First-principles data

We ran r2SCAN+rVV10 on a shorted capacitor of polar (Pca21) ZrO2 (001) between Ti-ended TiN(111) electrodes (8 cation planes thick, rock-salt TiN strained to fit the film, abrupt single-domain model, polarization counted from cubic fluorite, with 1/2 O added and 1/2 H added for each outermost cation at its top interface, at the top electrode) (remark: this method missed its lab check; a band edge is near the Fermi level in r2SCAN+rVV10, so carriers may spill into the film; includes any change in the interface's bonding) and found that its λ_eff is 0.012 Å.